At the DFT-PBEsol level, MoSi2-type Cr$_{2}$Al (+0.8% equibiaxial strain in (110)) shows a volume of 12.3 Å³/atom.

At the hybrid DFT (HSE06) level, Ba$_{2}$CrNbSO$_{5}$ (space group I4mm, No. 107) (remark: not the ground state) shows an energy of formation of -2.51 eV/atom.

According to B3LYP, stannite Cu$_{2}$ZnSiTe$_{4}$ (space group I-42m, No. 121) has a volume of 28.4 Å³/atom.

When unstrained AlSb (F-43m) is measured, the smallest direct gap is 2.2 eV (Gamma-point gap). At the DFT (LDA) level, zincblende aluminum antimonide (under uniaxial strain of -1% in the [111] direction) shows a theoretical smallest direct gap of 1.488 eV.